Within r2SCAN+rVV10, an I-4 Ni3P(110)/Fm-3m GeTe(100) junction (remark: this method failed a lab check: work of separation) is found to have a work of separation of 1.47 J/m².
Within r2SCAN+rVV10, I4/mmm MoSi2(001) on Pnma LaBO3(101) is found to have a shortest distance across of 1.74 Å and an interface dipole of 1.89 eV.